Formula; Space group; Case; Theory; Remark; Surface energy γ [J/m2]
Co2MnTi; Fm-3m; (110) surface, t_film = 6.0 Å; revPBE; doubtful: it includes the strain energy of another functional's geometry; 2.27